Computed values

- Si(110) with a single hydrogen atom chemisorbed on each first-layer silicon atom, etch step (*Si)(*SiH)2SiBr + HF(g) → (*Si)(*SiH)SiBrF + *SiH2 (HF breaking the Si-Si chain bond), 1.25 nm² surface cell: transition-state theory on HSE06-D3(BJ)//r2SCAN+rVV10 with a CCSD(T) cluster correction (remark: r2SCAN+rVV10 missed its lab check on barriers) log₁₀[r(1 Torr, 25 °C)/s⁻¹] for reaction from the gas phase (r per free site) -36.5, log₁₀[r(1 Torr, 250 °C)/s⁻¹] for reaction from the gas phase (r per free site) -19.6, log₁₀[r(1 Torr, 600 °C)/s⁻¹] for reaction from the gas phase (r per free site) -10.4, log10 of the elementary-step rate constant in s⁻¹ from the adsorbed state at T = 25 °C -29.9
- α-quartz SiO2(0001) with a silanol number of 9.7 OH/nm² (all geminal), etch step (*O)SiF3 + H2(g) → *OH + SiHF3(g) (H2 breaking the last Si-O back bond; once the site has reacted with 1 HF), 1.44 nm² surface cell: transition-state theory on HSE06-D3(BJ)//r2SCAN+rVV10 with a ωB97M-V cluster correction (remark: r2SCAN+rVV10 missed its lab check on barriers) log₁₀[r(1 Torr, 25 °C)/s⁻¹] for reaction from the gas phase (r per free site) -34.8, log₁₀[r(1 Torr, 250 °C)/s⁻¹] for reaction from the gas phase (r per free site) -18.6, log₁₀[r(1 Torr, 600 °C)/s⁻¹] for reaction from the gas phase (r per free site) -10.1